Calculated properties

Hf2InC MAX phase in P63/mmc, (10-10) surface by r2SCAN meta-GGA => specific surface energy 1.9 J/m²
KSbO₃ (potassium metaantimonate) in R-3, (0001) face by r²SCAN+rVV10 => specific surface energy 0.4 J/m²
Bi₂WO₆ (bismuth tungsten oxide) in C2/m, (1 0 1) face by r2SCAN meta-GGA => specific surface energy 0.5 J/m²
Ca₇Tl₂AlO₂ (0 0 1) surface in Cmmm by r²SCAN+rVV10 => specific surface energy 1.0 J/m²
Ac₃InS₆ (2 2 1) surface in Cmc2₁ by r²SCAN+rVV10 => specific surface energy 0.7 J/m²
La₂PtO₄ (0 0 1) surface in I4/mmm by r2SCAN meta-GGA => specific surface energy 1.7 J/m²
ZrNi₃Zn₉ (0 0 1) surface in C2/m, spin polarization neglected by r2SCAN meta-GGA => specific surface energy 1.4 J/m²
LaS₂ (lanthanum disulphide) in Pnma, (2 0 1) face by r2SCAN meta-GGA => specific surface energy 0.6 J/m²
LuPtSi (1 0 1) surface in Pnma by r2SCAN meta-GGA => specific surface energy 1.4 J/m²
inverse spinel magnesium orthostannate (2 1 1) surface in Imma by r2SCAN meta-GGA => specific surface energy 1.5 J/m²
NbRhSb in F-43m, (111) surface by r2SCAN meta-GGA => specific surface energy 1.1 J/m²
MnIr₂ (0 5 1) surface in Immm by r2SCAN meta-GGA => specific surface energy 2.2 J/m²
ScNiIrSi₃ (1 1 4) surface in I4/mmm, spin polarization neglected by r2SCAN meta-GGA => specific surface energy 1.4 J/m²
TaNbB (1 7 0) surface in Cmcm by r²SCAN+rVV10 => specific surface energy 3.4 J/m²
Lu₃Se₂S₂ (0 0 1) surface in C2/m by r²SCAN+rVV10 => specific surface energy 0.7 J/m²
Ca₂Cu₃SbO₆ (10-10) surface in R-3c by r2SCAN meta-GGA => specific surface energy 1.1 J/m²
La₃GaO (1 1 1) surface in Pm-3m by r²SCAN+rVV10 (remark: perhaps lowered by a distortion) => specific surface energy 1.1 J/m²
HgBeTe₂ (0 0 1) surface in I-42d by r2SCAN meta-GGA => specific surface energy 0.4 J/m²
Dy₆IrSe₅ (1 3 1) surface in C2/m by r2SCAN meta-GGA => specific surface energy 0.8 J/m²
V₃Fe (3 1 0) surface in Pm-3n, spin polarization neglected by DFT (PBEsol) => specific surface energy 3.4 J/m²
Th₃AsN₃ (11-23) surface in R-3 by r2SCAN meta-GGA => specific surface energy 0.8 J/m²
CoPtAl (1 0 0) surface in Cmcm by r2SCAN meta-GGA (remark: perhaps lowered by a distortion) => specific surface energy 1.8 J/m²
MgZnTeSe (20-21) surface in P3m1 by r2SCAN meta-GGA => specific surface energy 0.5 J/m²
Rb₂Te₂ (10-12) surface in P-62m by r²SCAN+D3 => specific surface energy 0.3 J/m²